Formula  System  Method  Remark  Result
amorphous In-Ga oxide (In:Ga = 1:1)  Ga atom (bonded to 5 O; 3.61 Å from the defect) at interstitial H (charge -1; as H on metal; nearest metals Ga at 1.7 Å, In at 2.0 Å, Ga at 3.3 Å, In at 3.3 Å and In at 3.4 Å)  r²SCAN  such values missed their lab check; a learned potential made the glass; usually not the lowest form at this charge  ⁷¹Ga NMR quadrupolar coupling parameter C_Q 20.9 MHz; asymmetry parameter η of the electric field gradient tensor 0.71
non-crystalline InGaZnO4  Ga atom (bonded to 5 O; 2.46 Å from the defect) at interstitial H (charge -1; as a hydroxyl; nearest metals Zn at 2.4 Å, Ga at 2.5 Å, Ga at 2.7 Å, Zn at 2.9 Å and Zn at 2.9 Å)  LAK on r2SCAN geometries  such values missed their lab check; a learned potential made the glass; it may ionize in a larger cell; metals trap two of the electrons, and in HSE06 such forms are almost never as stable as charge +1  ⁷¹Ga NMR quadrupolar coupling parameter C_Q -15.4 MHz
non-crystalline Ga2O3  Ga atom (bonded to 4 O; to 5 O without the defect; 2.78 Å from the defect) at interstitial H (charge -1; as a hydroxyl; nearest metals Ga at 2.6 Å, Ga at 2.6 Å, Ga at 2.8 Å, Ga at 2.9 Å and Ga at 3.1 Å)  HSE06 on r2SCAN geometries  such values missed their lab check; a learned potential made the glass; metals trap two of the electrons, and in HSE06 such forms are almost never as stable as charge +1; includes a lasting rearrangement of the glass  ⁷¹Ga NMR quadrupolar coupling parameter C_Q 26.2 MHz
amorphous In-Ga-O with In:Ga = 1:5  Ga atom (bonded to 4 O at 1.79 to 1.95 Å), quenched, defect-free, sample ID 1  r²SCAN  such values missed their lab check; a learned potential made the glass  ⁷¹Ga NMR quadrupolar coupling parameter C_Q 27.0 MHz; asymmetry parameter η of the electric field gradient tensor 0.88
amorphous In-Ga-Zn oxide (In:Ga:Zn = 1:2:1)  Ga atom (bonded to 4 O at 1.80 to 1.93 Å), defect-free, quenched sample 2  r2SCAN with semicore states  such values missed their lab check; a learned potential made the glass  ⁷¹Ga NMR quadrupolar coupling parameter C_Q 21.7 MHz
amorphous InGaZnO_x (In/Ga/Zn molar ratio 1/3/2)  Ga atom (bonded to 4 O; 3.85 Å from the defect) at an O vacancy holding one H (charge +1; as H on metal; the missing O was bonded to 1 In and 2 Ga; nearest metals Ga at 1.8 Å, In at 2.1 Å, Ga at 2.8 Å, Ga at 3.2 Å and Ga at 3.2 Å)  r²SCAN  such values missed their lab check; a learned potential made the glass  ⁷¹Ga NMR quadrupolar coupling parameter C_Q 18.3 MHz; asymmetry parameter η of the electric field gradient tensor 0.87
amorphous In-Ga-Zn oxide (In:Ga:Zn = 2:2:1)  Ga atom (bonded to 4 O at 1.83 to 1.87 Å), defect-free, quenched sample 7  HSE06 on r2SCAN geometries  such values missed their lab check; a learned potential made the glass  ⁷¹Ga NMR quadrupolar coupling parameter C_Q -7.9 MHz
amorphous In-Ga-Zn oxide (In:Ga:Zn = 2:1:2)  Ga atom (bonded to 4 O; to 5 O without the defect; 2.37 Å from the defect) at an O vacancy holding two H (charge +2; as one H on metal and a hydroxyl; the missing O was bonded to 2 In, 1 Ga and 1 Zn; nearest metals Zn at 1.9 Å, In at 2.2 Å, Ga at 2.4 Å, In at 2.6 Å and Zn at 3.2 Å)  r²SCAN  such values missed their lab check; a learned potential made the glass  ⁷¹Ga NMR quadrupolar coupling parameter C_Q -24.9 MHz; asymmetry parameter η of the electric field gradient tensor 0.79
amorphous InGaZnO_x (In/Ga/Zn molar ratio 3/1/2)  Ga atom (bonded to 5 O at 1.90 to 2.14 Å), quenched, defect-free, sample ID 5  r2SCAN with semicore states  such values missed their lab check; a learned potential made the glass  ⁷¹Ga NMR quadrupolar coupling parameter C_Q 35.4 MHz
amorphous InGaZnO_x (In/Ga/Zn molar ratio 3/2/1)  Ga atom (bonded to 4 O at 1.81 to 1.88 Å) (the lower in coupling of 2 such), quenched, defect-free, sample ID 2  r²SCAN  such values missed their lab check; a learned potential made the glass  ⁷¹Ga NMR quadrupolar coupling parameter C_Q 11.7 MHz; asymmetry parameter η of the electric field gradient tensor 0.85
amorphous InGaZnO_x (In/Ga/Zn molar ratio 4/1/1)  Ga atom (bonded to 5 O at 1.86 to 2.13 Å) (the lower in coupling of 2 such), quenched, defect-free, sample ID 4  r²SCAN  such values missed their lab check; a learned potential made the glass  ⁷¹Ga NMR quadrupolar coupling parameter C_Q 6.1 MHz; asymmetry parameter η of the electric field gradient tensor 0.71
amorphous InGaZnO_x (In/Ga/Zn molar ratio 2/3/1)  Ga atom (bonded to 4 O at 1.80 to 1.95 Å), quenched, defect-free, sample ID 1  r²SCAN  such values missed their lab check; a learned potential made the glass  ⁷¹Ga NMR quadrupolar coupling parameter C_Q 20.0 MHz; asymmetry parameter η of the electric field gradient tensor 0.72
amorphous Ga-Zn oxide (Ga:Zn = 2:1)  Ga atom (bonded to 4 O; 2.80 Å from the defect) at an O vacancy holding two H (charge +2; as one H on metal and a hydroxyl; the missing O was bonded to 3 Ga; nearest metals Ga at 1.6 Å, Ga at 2.0 Å, Ga at 2.3 Å, Zn at 3.1 Å and Ga at 3.2 Å)  HSE06 on r2SCAN geometries  such values missed their lab check; a learned potential made the glass  ⁷¹Ga NMR quadrupolar coupling parameter C_Q -10.0 MHz
amorphous Ga-Zn-O with Ga:Zn = 1:2  Ga atom (bonded to 4 O; 3.12 Å from the defect) at interstitial H (charge +1; as a hydroxyl; nearest metals Ga at 2.4 Å, Zn at 2.5 Å, Zn at 2.5 Å, Zn at 2.6 Å and Zn at 2.8 Å)  HSE06 on r2SCAN geometries  such values missed their lab check; a learned potential made the glass; includes a lasting rearrangement of the glass  ⁷¹Ga NMR quadrupolar coupling parameter C_Q 13.9 MHz
amorphous InGaZnO_x (In/Ga/Zn molar ratio 1/1/4)  Ga atom (bonded to 4 O; 3.56 Å from the defect) at an O vacancy (charge +2; the missing O was bonded to 1 In, 1 Ga and 1 Zn; nearest metals Ga at 1.9 Å, In at 2.1 Å, Zn at 2.3 Å, Zn at 3.2 Å and Zn at 3.3 Å)  r²SCAN  such values missed their lab check; a learned potential made the glass; includes a lasting rearrangement of the glass; the sign means little, as η is near 1  ⁷¹Ga NMR quadrupolar coupling parameter C_Q 16.6 MHz; asymmetry parameter η of the electric field gradient tensor 0.97
amorphous In-Ga oxide (In:Ga = 2:1)  Ga atom (bonded to 4 O; 2.15 Å from the defect) at an O vacancy holding one H (charge -1; as H on metal; the missing O was bonded to 2 In and 1 Ga; nearest metals In at 1.4 Å, In at 1.9 Å, Ga at 2.2 Å, In at 3.4 Å and In at 3.4 Å)  LAK on r2SCAN geometries  such values missed their lab check; a learned potential made the glass; metals trap two of the electrons, and in HSE06 such forms are almost never as stable as charge +1  ⁷¹Ga NMR quadrupolar coupling parameter C_Q -8.2 MHz